Task: estimate the r2SCAN+U result for Co₈O₁₆TeAs₂ (space group P2₁/c).
Answer: formation energy per atom -1.38 eV per atom